First-principles data

Q: What does PBEsol give for w-BN (space group P6$_{3}$mc) (-1.5% [11$\bar{2}$0] uniaxial strain)?
A: The mean lateral strain ε$_{lat}$ is 0.146 %.

Task: estimate the PBEsol result for MoAl3 (space group I4/mmm) (+1.6% uniaxial strain along [110]).
Answer: mean lateral strain ε$_{lat}$ -0.266 %

Q: What does LDA give for HfTi3AlN3 (space group P-3m1) (-1% uniaxial strain along [0001])?
A: The mean lateral strain ε$_{lat}$ is 0.222 %.

Task: estimate the PBEsol result for CoNiGe4 (space group R-3m) (+0.5% uniaxial strain along [0001]).
Answer: mean lateral strain ε$_{lat}$ -0.172 %

Q: What does PBE+D3(BJ) give for ReSnS$_{4}$ (space group P$\bar{6}$m2) (-3% [1$\bar{1}$00] uniaxial strain)?
A: The mean lateral strain ε$_{lat}$ is 0.948 %.

Q: What does PBE+D3(BJ) give for ordered MoS$_{1.5}$Te$_{0.5}$ (space group P3m1) (+1.5% [0001] uniaxial strain)?
A: The mean lateral strain ε$_{lat}$ is -0.067 %.

Q: What does PBEsol give for WHfO$_{4}$ (space group P4/mmm) (+1.5% [001] uniaxial strain)?
A: The mean lateral strain ε$_{lat}$ is -0.290 %.

Q: What does PBEsol give for ordered In$_{0.5}$Ga$_{0.5}$P$_{0.5}$Sb$_{0.5}$ (space group R3m) (-1.5% [11$\bar{2}$0] uniaxial strain)?
A: The mean lateral strain ε$_{lat}$ is 0.469 %.

Task: estimate the PBE result for SnZnO$_{3}$ (space group R3c) (-0.75% [0001] uniaxial strain).
Answer: mean lateral strain ε$_{lat}$ 0.192 %

Q: What does PBE give for Al$_{4}$As$_{3}$PO$_{16}$ (space group I$\bar{4}$) (+3% [001] uniaxial strain)?
A: The mean lateral strain ε$_{lat}$ is -1.171 %.

Task: estimate the PBEsol result for B4 ZnO (+1.5% [0001] uniaxial strain).
Answer: mean lateral strain ε$_{lat}$ -0.497 %

Q: What does PBE give for KH$_{3}$F$_{4}$ (space group R$\bar{3}$c) (+4.5% [1$\bar{1}$00] uniaxial strain)?
A: The mean lateral strain ε$_{lat}$ is -2.325 %.

Q: What does PBEsol give for hcp Mg (space group P6$_{3}$/mmc) (+1.5% [11$\bar{2}$0] uniaxial strain)?
A: The mean lateral strain ε$_{lat}$ is -0.788 %.

Task: estimate the PBE result for RbAu3Se2 (space group P-3m1) (+0.75% uniaxial strain along [0001]).
Answer: mean lateral strain ε$_{lat}$ -0.216 %

Task: estimate the PBE result for Li4Sr (space group P63/mmc) (+2.4% uniaxial strain along [0001]).
Answer: mean lateral strain ε$_{lat}$ -0.826 %

Task: estimate the PBE result for Ni$_{4}$Co$_{3}$Fe$_{3}$ (space group P4mm) (+2% [001] uniaxial strain).
Answer: mean lateral strain ε$_{lat}$ -0.641 %

Q: What does PBEsol give for NiPt$_{2}$Ru (space group P4/mmm) (-3.6% [110] uniaxial strain)?
A: The mean lateral strain ε$_{lat}$ is 0.969 %.

Task: estimate the PBEsol result for ordered HgS$_{0.5}$Se$_{0.5}$ (space group P$\bar{4}$m2) (-0.5% [001] uniaxial strain).
Answer: mean lateral strain ε$_{lat}$ 0.219 %

Task: estimate the PBEsol result for Cd$_{3}$S$_{2}$Se (space group P3m1) (+1% [0001] uniaxial strain).
Answer: mean lateral strain ε$_{lat}$ -0.308 %

Task: estimate the PBEsol result for Si$_{2}$CGe (space group P3m1) (+2.4% [11$\bar{2}$0] uniaxial strain).
Answer: mean lateral strain ε$_{lat}$ -0.712 %

Task: estimate the PBE result for CrFeGa2 (space group P4/mmm) (+0.8% uniaxial strain along [110]).
Answer: mean lateral strain ε$_{lat}$ -0.222 %

Q: What does PBEsol give for hexagonal Gd$_{2}$O$_{3}$ (space group P$\bar{3}$m1) (-3% [11$\bar{2}$0] uniaxial strain)?
A: The mean lateral strain ε$_{lat}$ is 1.512 %.

Q: What does r²SCAN give for TiCrCSi (space group R3m) (-4.5% uniaxial strain along [0001])?
A: The mean lateral strain ε$_{lat}$ is 1.754 %.

Q: What does PBE give for In2PSb (space group R3m) (-1.2% uniaxial strain along [1-100])?
A: The mean lateral strain ε$_{lat}$ is 0.334 %.

Task: estimate the PBE+D3(BJ) result for ordered GaSe$_{0.5}$S$_{0.5}$ (space group P$\bar{6}$m2) (+1% [1$\bar{1}$00] uniaxial strain).
Answer: mean lateral strain ε$_{lat}$ -0.226 %

Q: What does PBEsol give for NbTaAgLiO$_{6}$ (space group R3) (-1% [1$\bar{1}$00] uniaxial strain)?
A: The mean lateral strain ε$_{lat}$ is 0.290 %.

Q: What does PBEsol give for Nowotny–Juza ZnLiP (+0.5% [001] uniaxial strain) (remark: doubtful)?
A: The mean lateral strain ε$_{lat}$ is -0.114 %.

Task: estimate the PBEsol result for TaSiC$_{2}$ (space group P3m1) (-1.2% [0001] uniaxial strain).
Answer: mean lateral strain ε$_{lat}$ 0.339 %

Task: estimate the PBEsol result for NiCoHfSi$_{2}$ (space group I$\bar{4}$m2) (+1% [110] uniaxial strain).
Answer: mean lateral strain ε$_{lat}$ -0.259 %

Task: estimate the PBE result for HfZrO4 (space group P-4m2) (-0.8% uniaxial strain along [110]).
Answer: mean lateral strain ε$_{lat}$ 0.172 %

Task: estimate the PBE result for Ga5AlN6 (space group R3) (+1.6% uniaxial strain along [0001]).
Answer: mean lateral strain ε$_{lat}$ -0.272 %

Task: estimate the PBEsol result for tetragonal rutile SnO$_{2}$ (+2% [001] uniaxial strain).
Answer: mean lateral strain ε$_{lat}$ -0.723 %